Crystal  Theory  Remark  Result
BeAl<sub>2</sub>O<sub>4</sub> (101)–Pb (001) interface  r²SCAN+rVV10 with HSE06 band edges  -  barrier height Φ<sub>Bn</sub> 4.48 eV
film of Cmcm CrB (010) on Cmcm Sr<sub>3</sub>Sn<sub>2</sub>O<sub>7</sub> (100)  r²SCAN+rVV10 with HSE06 band edges  this method failed a lab check: a barrier's change between two metals on one substrate  barrier height Φ<sub>Bn</sub> 0.29 eV; barrier height Φ<sub>Bp</sub> 3.84 eV
Si (110) covered by WNi<sub>4</sub>  r²SCAN with HSE06 band edges  this method failed its lab check  barrier height Φ<sub>Bn</sub> 0.65 eV; barrier height Φ<sub>Bp</sub> 0.47 eV
monolayer MoSSe (S side down) on Mo(111)  r²SCAN+rVV10 with HSE06 band edges  this method failed a lab check: a barrier's change between two contacts, against spectra  barrier height Φ<sub>Bn</sub> 0.679 eV; barrier height Φ<sub>Bp</sub> 1.268 eV
BP (110)–TiN (001) interface  r²SCAN+rVV10 with HSE06 band edges  -  barrier height Φ<sub>Bn</sub> 1.29 eV
film of P6/mmm NdGa<sub>2</sub> (10-12) on R-3c AlF<sub>3</sub> (11-20)  r²SCAN+rVV10 with HSE06 band edges  this method failed a lab check: a barrier's change between two metals on one substrate; 4f levels left out  barrier height Φ<sub>Bn</sub> 2.56 eV; barrier height Φ<sub>Bp</sub> 8.18 eV
film of Fm-3m LuS (100) on Pm-3m SrTiO<sub>3</sub> (100)  r²SCAN+rVV10 with HSE06 band edges  this method failed a lab check: a barrier's change between two metals on one substrate  barrier height Φ<sub>Bn</sub> 0.03 eV; barrier height Φ<sub>Bp</sub> 3.30 eV
ZrOs2 on AlGaSb2(001)  r²SCAN with HSE06 band edges  this method failed its lab check  barrier height Φ<sub>Bn</sub> 0.46 eV; barrier height Φ<sub>Bp</sub> 0.39 eV
Hf-terminated SrHfO<sub>3</sub> (010)–La (001) interface  r²SCAN+rVV10 with HSE06 band edges  -  barrier height Φ<sub>Bn</sub> 0.81 eV
Sc3Si5 on diamond(110)  r²SCAN with HSE06 band edges  this method failed its lab check  barrier height Φ<sub>Bn</sub> 4.27 eV; barrier height Φ<sub>Bp</sub> 1.02 eV
Ag (110)/PdS<sub>2</sub> monolayer contact  r²SCAN+rVV10 with HSE06 band edges  this method failed a lab check: a barrier's change between two contacts, against spectra  barrier height Φ<sub>Bn</sub> 0.458 eV; barrier height Φ<sub>Bp</sub> 1.779 eV
WSe<sub>2</sub> monolayer covered by a-ScYO<sub>3</sub>  r²SCAN with hybrid band edges  a learned potential made the glass; this method failed its lab check  barrier height for electrons going from WSe<sub>2</sub> to ScYO<sub>3</sub> 2.62 eV; barrier height for holes going from WSe<sub>2</sub> to ScYO<sub>3</sub> 1.496 eV
film of P-42<sub>1</sub>c Pd<sub>4</sub>Se (100) on P-4m2 AlGaAs<sub>2</sub> (100) [zincblende (110)]  r²SCAN+rVV10 with HSE06 band edges  this method failed a lab check: a barrier's change between two metals on one substrate  barrier height Φ<sub>Bn</sub> 1.06 eV; barrier height Φ<sub>Bp</sub> 0.69 eV
film of P4<sub>2</sub>/mnm RuO<sub>2</sub> (100) on Fm-3m HfO<sub>2</sub> (111)  r²SCAN+rVV10 with HSE06 band edges  this method failed a lab check: a barrier's change between two metals on one substrate  barrier height Φ<sub>Bn</sub> 3.33 eV; barrier height Φ<sub>Bp</sub> 2.10 eV
GaN (000-1) covered by TaS<sub>2</sub>  r²SCAN with HSE06 band edges  this method failed its lab check  barrier height Φ<sub>Bn</sub> 0.27 eV; barrier height Φ<sub>Bp</sub> 2.88 eV
film of Fm-3m Co (111) on Fm-3m NiO (100)  r²SCAN+rVV10 with HSE06 band edges  this method failed a lab check: a barrier's change between two metals on one substrate  barrier height Φ<sub>Bn</sub> 2.53 eV; barrier height Φ<sub>Bp</sub> 2.10 eV